DFT results

MgZn4Te2Se3 (P1) was studied in hybrid DFT (HSE06) (remark: doubtful: it includes the strain energy of another functional's geometry), where its excess enthalpy over a mechanical mixture of I-4 MgZn4Se5 and I-4 MgZn4Te5 equals 18.68 meV atom⁻¹.